ωB97X-D3(BJ) gives gaseous TaCl4(NiPr2) (name: tetrachloro(diisopropylamido)tantalum) a shortest Ta-Cl distance (center to ligand) of 2.287 Å, a longest Ta-Cl distance (center to ligand) of 2.355 Å, a Ta-N distance of 1.893 Å, a smallest Cl-Ta-Cl angle of 87 degrees, a largest Cl-Ta-Cl angle of 170 degrees and a smallest Cl-Ta-N angle of 95 degrees.